formula; space group; case; functional; ΔEf [eV]
KFe2As2; I4/mmm; neutral arsenic-on-iron antisite defect (As_{Fe}), 25-atom host supercell, chemical potentials taken from the elemental phases; SevenNet-0 (machine-learned potential); 0.7